| Compound | Space group | Case | Method | Cell volume per atom [Å³/atom] |
|---|---|---|---|---|
| Au₂B₃ | P6₃/mmc, hexagonal | - | PET-OMat-S (machine-learned potential) | 12.0 |
| AlYSc₂As₄ | Pmmm, orthorhombic | at 5 GPa | GGA-PBEsol | 19.5 |